Calculated properties

1. Hf4Ru3Rh (Pmmm): r²SCAN Fermi-level density of states 0.46 per eV per atom
2. Hf₂Ni₆Pt (#12): r²SCAN Fermi-level density of states 0.75 per eV per atom
3. La₁₅In₄Al (#123): r²SCAN Fermi-level density of states 1.27 per eV per atom
4. Pd₃Au₃Al (#65): r²SCAN Fermi-level density of states 0.27 per eV per atom
5. La2Co2Te (P63/mmc): r²SCAN Fermi-level density of states 0.40 per eV per atom
6. TiTa₃Al₂C₂ (#156): r²SCAN Fermi-level density of states 0.34 per eV per atom
7. LiCu₂O₃ (#59): r²SCAN Fermi-level density of states 0.29 per eV per atom
8. CrCoAs₂ (#164): r²SCAN Fermi-level density of states 0.39 per eV per atom
9. TiPt₁₂Ga₃ (#123): r²SCAN Fermi-level density of states 0.60 per eV per atom
10. Li₄MnPu₃Se₈ (#166): r²SCAN Fermi-level density of states 0.53 per eV per atom
11. Zr₃TaCo₈ (#160): r²SCAN Fermi-level density of states 0.73 per eV per atom
12. ZrPt₆Zn₅ (#65): r²SCAN Fermi-level density of states 0.20 per eV per atom
13. Y₂RhSn (#123): r²SCAN Fermi-level density of states 0.54 per eV per atom
14. LaSc₂Ag (#123): r²SCAN Fermi-level density of states 1.01 per eV per atom
15. LaY3Cu2 (P4/mmm): r²SCAN Fermi-level density of states 0.95 per eV per atom
16. WFe₄Al (#216): r²SCAN Fermi-level density of states 0.61 per eV per atom
17. La2TiPt3Si4 (P-4m2): r²SCAN Fermi-level density of states 0.37 per eV per atom
18. Sc2NiIrGa4 (Amm2): r²SCAN Fermi-level density of states 0.50 per eV per atom
19. La₂Ni₄ZnSb₃ (#115): r²SCAN Fermi-level density of states 0.51 per eV per atom
20. CoNi3Cu (R3m): r²SCAN Fermi-level density of states 0.89 per eV per atom
21. Ca₃Pd₃Ag (#63): r²SCAN Fermi-level density of states 0.37 per eV per atom
22. Y₃Ir₂Ge₄ (#12): r²SCAN Fermi-level density of states 0.43 per eV per atom
23. La2Cu3Zn5 (Ibam): r²SCAN Fermi-level density of states 0.51 per eV per atom
24. Sc3MgIr8 (P3m1): r²SCAN Fermi-level density of states 0.42 per eV per atom
25. Hf₄Pd₁₅Al (#123): r²SCAN Fermi-level density of states 0.087 per eV per atom
26. Zr₄Rh₃Au (#44): r²SCAN Fermi-level density of states 0.81 per eV per atom
27. CrCoP (P-62m): r²SCAN Fermi-level density of states 0.68 per eV per atom
28. Li₂Mg₃Pt₂Ga (#115): r²SCAN Fermi-level density of states 0.32 per eV per atom
29. CaPd₂P (#63): r²SCAN Fermi-level density of states 0.38 per eV per atom
30. CaLa₂Au₆ (#191): r²SCAN Fermi-level density of states 0.69 per eV per atom
31. LaSc₂O₄ (#227): r²SCAN Fermi-level density of states 0.42 per eV per atom
32. Pt₅CuZn₆ (#65): r²SCAN Fermi-level density of states 0.23 per eV per atom